Calculated properties

[hybrid DFT (HSE06)] AgZrP2 (P4/nmm, #129): density of states within about 0.2 eV of the Fermi level = 0.250 states/eV per atom